According to rev-vdW-DF2//r²SCAN+rVV10, the reaction C-H* + RuO4 → C-(RuO4·H)* at a full inhibitor layer of (dimethylamino)trimethylsilane (bound by SiMe3(NMe2) + H* → SiC3H9* + C2H7N; 0.7 per nm²) on methylated amorphous SiO2 with 2.8 Si-CH3/nm² and 1.4 OH/nm² (model of SiOCH) (surface cell area 1.45 nm²) (remark: not checked against measurements; one patch of a glass that a learned potential made; the slab may have a lower form) has an ETS relative to the separated reactants of 0.84 eV, an activation barrier from the adsorbed state of 1.32 eV, a change in transition-state energy on inhibition, inhibited minus uninhibited, most favourable site on each surface of 0.02 eV and a reaction energy with the products still adsorbed, referenced to the separated reactants of -0.58 eV.

According to optB88-vdW//r²SCAN+rVV10, the reaction Ru(tmm)(CO)3 → Ru(tmm)(CO)2* + CO (Ru(tmm)(CO)3 = tricarbonyl(trimethylenemethane)ruthenium) at a full inhibitor layer of trichloro(propyl)silane (bound by Si(nPr)Cl3 + H* → SiC3H7Cl2* + HCl; 2.6 per nm²) on a-Si3N4 with 4.3 NH2/nm² and 4.3 NH/nm² (surface cell area 1.16 nm²) (remark: not checked against measurements; a higher saddle may lie on the way; from a constrained structure, not a true saddle; its edge-sharing tetrahedra may be unusually reactive; one patch of a glass that a learned potential made; the slab has a lower form) has an ETS relative to the separated reactants of 1.62 eV, an activation barrier from the adsorbed state of 2.45 eV and a change in transition-state energy on inhibition, inhibited minus uninhibited, most favourable site on each surface of 0.92 eV.